Calculated properties

Task: estimate the DD-r2SCAN + one-dimensional multiphonon theory with HSE06 coupling result for interstitial Ta in monoclinic HfO2 (P21/c) (net spin 0 μB at charge +3 and 1 μB at charge +2) (remark: the spin is unsure; a lower electronic state was found; other routes probably dominate; such values missed their lab check badly, and real capture can be far faster).
Answer: direct multiphonon electron capture cross-section at 300 K, charge state +3 1.1e-20 cm²

Q: What does harmonic transition-state theory on rev-vdW-DF2 give for the reaction Mo((CH3)3CN)2(N(CH3)2)2* → Mo((CH3)3CN)(N(CH3)2)2* + (CH3)3CN* on Mo(110) precovered with 4.6 O per nm² (1.75 nm² cell) (remark: this method missed its lab check on clean surfaces' barriers; may be too fast, as any rise to the separated fragments isn't counted)?
A: The log10 of the forward rate constant in s⁻¹ at 200 °C is 7.5, the log10 of the forward rate constant in s⁻¹ at 300 °C is 8.5, the log10 of the forward rate constant in s⁻¹ at 400 °C is 9.2 and the log₁₀ of the reaction probability per gas-surface collision at 300 °C, without blocking by the layer is 0.0.

Task: estimate the DD-r2SCAN result for Li on Zn's site next to interstitial F in InGaZnO4 (P2/m) (with its cations ordered, in its lowest form at each charge) (remark: the pair may not be bound; not checked against measurements).
Answer: minimum eigenvalue of the elastic dipole tensor P(q = -2), electron chemical potential at the VBM (positive for a defect that expands the host) -1.4 eV, intermediate principal value of the force dipole tensor (elastic dipole, positive for dilation of the crystal) in the -2 charge state, EF at the valence band top 10.2 eV and largest principal value of the elastic dipole tensor in charge state -2 with the Fermi level at the VBM (positive for lattice expansion) 15.0 eV

Q: What does r2SCAN+rVV10 give for CF₃ on fluorinated α-Al₂O₃(0001) with 15.3 bridging F/nm² (coverage 0.73 per nm², intact)?
A: The Bader charge on the adsorbate (net, positive for electron loss) is 0.00 e, the ΔE_vac on adsorption is -0.08 eV and the adsorbate magnetic moment, Hirshfeld spin analysis, magnitude is 0.99 Bohr magnetons.